First-principles data

Formula & Space group & System & Functional & Remark & Result \\
\hline
TiPt2Zn2 & C2/m & (001) slab, thickness t = 13.3 Å & r2SCAN+SOC & - & density of states within about 0.2 eV of the Fermi energy 0.382 states/eV per atom \\
NbCo4Ag & F-43m & - & GGA-PBEsol & - & formation energy 0.0 eV atom⁻¹ \\
TiIrCoAl & P4mm & (110) slab, thickness t = 10.6 Å & MACE-MPA-0 (machine-learned potential) & - & surface energy σ 1.8 J/m^2 \\
Pd3In & P6_3/mmc & neutral In on the Pd site (In_Pd), Pd-rich case, periodic cell with 24 atoms & LAK & doubtful: it includes the strain energy of another functional's geometry & formation energy 1.3 eV \\
Ta2WAu & Ama2 & - & HSE12 & doubtful: it includes the strain energy of another functional's geometry & energy relative to the composition-weighted average of W3Au and Ta3Au in their Pm-3n forms -0.401 meV atom⁻¹ \\
SnSi3C2Ge2 & Fmm2 & - & MS2 & doubtful & density of states within about 0.4 eV of the Fermi energy 0.220 states/eV per atom \\
YGe2NbO8 & I-4m2 & substitutional Ga on the Ge site (Ga_Ge) (site 1 of 2), 1/8 substitution & HSE & doubtful: the run may have ended in a false, metastable or unconverged electronic or spin state & calculated largest gap near EF 4.651 eV; total spin moment ms of the cell 0.250 Bohr magnetons; maximum atom-resolved spin moment 0.018 Bohr magnetons \\
CsScS2 & P63/mmc & (11-20) surface, 7.7 Å film & HISS & - & calculated VBM–CBM gap 3.7 eV \\
AgCu4 & P4/nmm & (100) slab, thickness t = 10.8 Å & HSE12s & doubtful: it includes the strain energy of another functional's geometry & surface energy σ 1.2 J/m^2 \\
InMnI3 & - & thin (110)-oriented layer, ~8 Å thick, indexed on the ordered crystal's axes & HSE & not the ground state & EA 3.5 eV \\
CaLaN4 & C2 & neutral H interstitial (H_i), pure-element reservoirs, 24-atom supercell & r2SCAN+SOC & doubtful: it includes the strain energy of another functional's geometry & formation energy 0.7 eV \\
WSi2C3 & - & thin (010)-oriented layer, ~14 Å thick, indexed on the ordered crystal's axes & GGA-PBEsol & - & cell parameter a 3.040 angstrom; length of lattice vector b 4.611 angstrom; avg. NN distance rNN 1.865 angstrom; thickness t measured between outermost atomic centres 12.89 angstrom \\
Mn2Ta2O7 & C2/m & (110) slab, thickness t = 10.5 Å & MVS & not the ground state & total magnetic moment per atom 0.9 Bohr magnetons per atom \\
Mn3FeSi4 & R3 & neutral vacancy on the Si sublattice (V_Si) (next to 1 Fe, 6 Mn and 6 Si), pure-element reservoirs, 32-atom supercell & SevenNet-0 (machine-learned potential) & - & formation energy 2.6 eV \\
CoNi3CuAl5 & P4mm & neutral Ni vacancy (site 2 of 3), 40-atom cell & r²SCAN & - & density of states within about 0.4 eV of the Fermi energy 0.342 states/eV per atom; DOS spin polarization near EF 1.70 %; total spin moment ms of the cell 2.875 Bohr magnetons; maximum atom-resolved spin moment 0.860 Bohr magnetons \\
Au3Sn2Sb2 & C2/m & Ag substituting for Au (7-fold site), 1 in 12 & HSE & - & density of states within about 0.4 eV of the Fermi energy 0.357 states/eV per atom \\